Calculated properties

| crystal | symmetry | case | theory | remark | result |
|---|---|---|---|---|---|
| cubic MgO6Pb2Te(110) slab | - | terminated by 2 O, with Pb2MgTeO2 beneath, from the bulk band edges | r²SCAN | - | ionization energy 6.52 eV |
| SrGaTaO5 | C2/c | Mg on Ga's site, in the growth that favours it most | r²SCAN with HSE06 band edges | - | formation energy (charge +2, Fermi level at VBM) 0.52 eV; formation energy (charge 0, Fermi level at VBM) 2.03 eV; formation energy (charge -1, Fermi level at VBM) 3.17 eV |
| Mg3HgS4 | P-43m | Li on Mg's site | HSE | - | (-1/+1) CTL above the VBM 1.02 eV; (-1/+1) CTL below the CBM 1.96 eV |
| B33 ZrNi | Cmcm | (001) surface, ending in ZrNi over ZrNi | r²SCAN | - | perpendicular relaxation of the outermost zirconium atoms away from the slab's central plane -0.11 Å; perpendicular relaxation of the outermost nickel atoms away from the slab's central plane -0.10 Å |
| BeAs2 | C2/c | (001) surface, ending in BeAs over 2 As, from the bulk band edges | r²SCAN | - | ionization energy 4.62 eV |
| MoW(111) slab | Fd-3m | Mo-terminated, with W beneath | r²SCAN | - | perpendicular relaxation of the outermost molybdenum atoms away from the slab's central plane -0.28 Å |
| Ga5W2(100) slab | P4/mbm | Ga-terminated, with Ga and Ga beneath and, on the other side, W-terminated, with Ga beneath | r²SCAN | - | surface energy averaged over both terminations 1.43 J m-2; mean direction-averaged surface stress (tensile positive) 3.4 N/m |
| Ca3In2As4 | Pnnm | (100) surface, ending in half a plane of Ca over In | r²SCAN+rVV10 | - | calculated electronic band gap of the surface 0.66 eV |
| Fe3Al13 | R3c | neutral Fe vacancy, Fe-rich | r²SCAN | - | defect formation enthalpy ΔH_f 2.15 eV |
| AlGa3Sb4 | P-43m | Si substitutional on Ga, Δμ at the growth limit of lowest defect ΔH_f | r²SCAN+rVV10 with HSE06 band edges | - | energy of defect formation with the Fermi level at the gap centre 0.81 eV |
| CdCl3K(001) slab | Pnma | Cl-terminated, with K beneath, from the bulk band edges | HSE | - | ionization energy 7.71 eV |
| high-temperature BLaO3 | - | B self-interstitial | r²SCAN with HSE06 band edges | further charges may be stable | ZPL of the conduction-band-to-defect transition (initial charge state +2) 3.48 eV; Franck–Condon shift for electron capture at charge +2 1.90 eV; mean phonon energy of the q → q − 1 electron-capture transition with q = +2 72 meV; Huang–Rhys factor (lower bound) for electron capture in the +2 charge state 26.3; classical activation energy for non-radiative electron capture by a centre of charge +2 0.33 eV; luminescence peak if a centre of charge +2 captures an electron radiatively 1.58 eV |